| compound | symmetry | functional | incompressibility [GPa] |
|---|---|---|---|
| orthorhombic HfTi2Fe3Al6 | Imm2 | PET-OMat-S (machine-learned potential) | 145 |
| NbRh2Cu | P4/mmm | PET-OMat-S (machine-learned potential) | 213 |
| tetragonal Cs2SrH4 | I4/mmm | PBEsol | 16 |
| monoclinic PbMgZn2Se2Te2 | Cm | PET-OMat-S (machine-learned potential) | 32 |